Simulation summary

r²SCAN predicts that NiSbTm [F-43m] has a mean on-site interatomic force constant (IFC) for Tm of 152 N/m, a mean on-site interatomic force constant (IFC) for Ni of 100 N/m and a mean on-site interatomic force constant (IFC) for Sb of 154 N/m.